* unsupported 8-cation-layer (011) slab cleaved from ferroelectric o-HfO2 (Pca21), polarization along c, 2 OH⁻ adsorbed on the positive surface and 2 H⁺ on the negative surface per 37 Å² cell: LDA on r2SCAN+rVV10 geometries (remark: not checked against measurements) energy of the crystal that it was cut from relative to the bulk monoclinic (P21/c) phase 48.6 meV per cation